non-crystalline HfO2 carrying 6.7 fluorine atoms per nm² of surface, F atom (bonded to Hf of the surface) of reacted XeF2 (split into Xe (with no bond to the surface) and 2 × F (on Hf)), surface coverage 0.84 nm⁻²; HSE06 ΔSCF on r2SCAN+rVV10 geometries (remark: not checked against measurements; one small patch, and a learned potential made the glass; the surface is metastable, as it has a lower form; other products may be lower); F 1s XPS chemical shift referenced to the F atom bonded to Xe in the free XeF2 molecule: -1.99 eV